First-principles data

BAs (F-43m), slip by 1/2[1-10] on (111), in the shuffle set, with 2×10²⁰ free electrons per cm³ / PBEsol on r²SCAN geometries (remark: not checked against measurements) / unstable stacking fault energy γ_usf with relaxation only normal to the slip plane: 2842 mJ/m²
the reaction Co(tmeda)Cl2(g) + 2 SiH3N(CH3)2(g) → CoSi2(s) + tmeda(g) + 2 HN(CH3)2(g) + H2(g) + 2 HCl(g), tmeda: tetramethylethylenediamine / ωB97M-V with measured sublimation enthalpies and rev-vdW-DF2's formation energy of the solid (remark: this method missed its lab check) / Δ_rH(298 K): 0.30 eV
gas-phase dissociation GaMe3(OMe2) → GaMe3 + Me2O / ωB97M-V//ωB97X-D3(BJ) (remark: not checked against measurements) / ΔE_diss(0 K): 0.53 eV
dissociative electron capture by gaseous PtCl₂(CO)₂ to form the PtCl₂(CO)⁻ anion and neutral CO / PBE0-D3(BJ)//ωB97X-D3(BJ) (remark: not checked against measurements) / E_th (thermochemical, 0 K): -1.22 eV
a-SiO₂ with a free-OH surface coverage of 1.4 groups/nm², etch step (*O)3Si(OH) + HCl(g) → (*O)2SiCl(OH) + *OH (HCl breaking the Si-O back bond), Si site, reactant r(Si-O) = 1.62, 1.64, 1.64, 1.66 Å, rupture of the 1.66 Å bond, A_cell = 1.45 nm² / r²SCAN+rVV10 (remark: one patch of a glass that a learned potential made; one site of one small amorphous model; other bonds change too; the surface is metastable, as it has a lower form; charges from the smooth valence density) / q_Bader(TS) summed over the atoms from the gas: -0.04 e / total QTAIM charge of the gas-derived atoms with the reaction products adsorbed: -0.05 e
amorphous Ga-Zn oxide (Ga:Zn = 5:1), Ga atom (neighbours O at 1.82, 1.84, 1.84 and 1.90 Å; H at 2.16 Å; nearest metal Ga at 2.93 Å; 2.16 Å from the defect) at interstitial H (charge 0; as H on metal; nearest metals Zn at 1.9 Å, Ga at 2.2 Å, Ga at 2.8 Å, Ga at 2.9 Å and Ga at 3.0 Å) / HSE06 on r²SCAN geometries (remark: a learned potential made the glass; this method's Ga and In couplings were 30 to 70% too small in two measured radicals; the isotropic part lacks core polarization; this form is never the stable one in HSE06) / isotropic component of the ⁶⁹Ga hyperfine coupling tensor: -96.0 MHz / ⁶⁹Ga principal hyperfine coupling (smallest in magnitude): -84.0 MHz / intermediate-magnitude principal value of the ⁶⁹Ga hyperfine tensor: -102 MHz / principal value of A(⁶⁹Ga) with the largest magnitude: -103 MHz
short-circuited Mo(110)/Pca2_1-Hf₀.₅Zr₀.₅O₂(001)/Mo(110) heterostructure, 10-cation-layer monodomain ordered-alloy film, abrupt interfaces, body-centered cubic molybdenum strained to match, cubic fluorite as the polarization reference / r²SCAN+rVV10 (remark: not checked against measurements) / P_z(mid-film structure) − P_z(cubic fluorite) at zero field: 53.8 μC/cm² / electric displacement at the centre of the film: 53.4 μC/cm² / out-of-plane strain ε_zz in the middle of the film (vs. bulk at the same in-plane lattice constants): 0.0 % / mean cation–anion relative polar displacement along the plane normal in the bulk: 0.29 Å
the aqueous oxidation of the Ge-Si bond of GeH-Si at a corner of a ten-atom cage cut from silicon and capped with H, as on a (111) face, with Si elsewhere (a cluster model of SiGe) by HO2⁻, 3 further explicit waters, etchant at 1 mol/L, multistep oxidation / ωB97M-V/SMD//B3LYP-D4 (remark: this method missed its lab check; ωB97M-V's barriers for Ge and SiGe are far above those from measured etch rates) / gas-phase ΔE_el part of the activation Gibbs energy at 25 °C: -125.7 kJ/mol / solvation part of ΔG_act (continuum model, T = 25 °C): 112.6 kJ/mol / contribution of the zero-point energy change to the free energy of activation at 25 °C: 3.8 kJ/mol / thermal enthalpy contribution to ΔG‡ at 25 °C: 2.0 kJ/mol / entropy term (-TΔS) of the free energy barrier at 25 °C: 50.7 kJ/mol